First-principles data

formula, symmetry, functional, density of states at the Fermi level [per eV per atom]
Mn2B3, Cmcm, DFT (r2SCAN), 0.43
Sc3In, Pm-3m, DFT (r2SCAN), 0.60
Zr4YN4, I4/m, DFT (r2SCAN), 0.33
Ag9Ti, C2/m, DFT (r2SCAN), 0.40
VCoTe4, Pmn21, r2SCAN+rVV10, 0.31
Pd4YLa, F-43m, DFT (r2SCAN), 0.26
ordered PtSn0.5Si0.5, Pmmn, DFT (r2SCAN), 0.31
Sc8As3PS3, R-3m, DFT (r2SCAN), 0.45
Ir6RhFe5, Cmmm, DFT (r2SCAN), 0.53
BiAu3Pd4, I4/mmm, DFT (r2SCAN), 0.38
Sc8Si3AsTe4, R-3m, DFT (r2SCAN), 0.21
CaNi4Ge, Cmmm, DFT (r2SCAN), 0.56
FeMn4C2, C2, DFT (r2SCAN), 0.50
CoYC2, Cmcm, DFT (r2SCAN), 0.11
ZnRhRuNb, F-43m, DFT (r2SCAN), 0.099
Co2MgGe, Fm-3m, DFT (r2SCAN), 0.21
Pd6GeSi2, P-62m, DFT (r2SCAN), 0.20
MnNiP4, P2/m, DFT (r2SCAN), 0.10
Hf2As2TeS, Imm2, DFT (r2SCAN), 0.083
Sc2Pt2In, P4/mbm, DFT (r2SCAN), 0.51
Sr3Pt3Ga8, C2/m, DFT (r2SCAN), 0.30
Al8Pt2Mn, Immm, DFT (r2SCAN), 0.29
PuGa, Immm, DFT (r2SCAN), 1.24
Fe6LiGe4, R-3m, DFT (r2SCAN), 0.34